| formula | space group | system | functional | result |
|---|---|---|---|---|
| ordered Hf0.25Ti0.75Si0.5Ge0.5 | Fmmm | - | PBE | cell volume per atom 16 Å³ per atom |
| ordered WS0.5Se1.5 | P3m1 | neutral selenium-on-tungsten antisite (next to 6 Se), 24-atom cell | PBE | total spin magnetic moment of the cell 0.000 μB; largest atomic spin magnetic moment 0.000 μB |